Computed values

Crystal & Space group & Functional & Net moment [μB/atom] \\
\hline
Cu2FeGeSe4 & Pmn21 & r2SCAN & 0.0 \\
Ca$_3$Li$_4$Ge$_2$N$_6$ & C2/m & r2SCAN & 0.0 \\
Ba$_2$CoSe$_3$O$_9$ & P$\bar{1}$ & r2SCAN+U & 0.0 \\
cubic gallium phosphide & - & B3LYP & 0.0 \\